At the r²SCAN level, a Zn atom (bonded to 4 O; 3.47 Å from the defect) at an O vacancy holding two H (charge 0; as two H on metals; the missing O was bonded to 1 Ga and 3 Zn; nearest metals Ga at 1.6 Å, Zn at 2.1 Å, Zn at 2.2 Å, Zn at 3.0 Å and Zn at 3.5 Å) in Ga-Zn-O in the amorphous phase (Ga:Zn at. ratio 1:5) (remark: not checked against measurements; a learned potential made the glass; includes a lasting rearrangement of the glass; with the core hole its sign may differ) shows a Zn 1s XPS binding energy shift (initial-state approximation) referenced to the mean of all Zn sites in the defect-free film of -0.37 eV and an initial-state Zn 1s core-level binding energy shift relative to the same atom in the defect-free structure of 0.02 eV.